Simulation summary

formation of Mo(PF3)2* and NH* from Mo(NH)(PF3)2* on the Mo/N-terminated (001) facet of β-phase Mo2N
functional: rev-vdW-DF2
r(Mo···N) of the scissile bond in the transition structure: 3.04 angstrom
abs(ν_imag) at the TS, rigid slab: 176 cm⁻¹
q_ads(TS), net Bader charge: -1.61 e
ZPE correction to the forward barrier: -0.08 eV

gaseous SbH2(iPr)⁺, doublet, cation of: dihydrido(isopropyl)antimony
functional: ωB97X-D3(BJ)
Hirshfeld charge of the antimony atom: 0.65 e
stockholder (Hirshfeld) charge on each H atom attached solely to the central Sb: 0.03 e
Hirshfeld charge q(iPr): 0.30 e
spin population (Hirshfeld) of the antimony atom: 0.72
Hirshfeld N_α − N_β for each terminal H on the central Sb: 0.04
Hirshfeld spin population on the isopropyl ligand: 0.21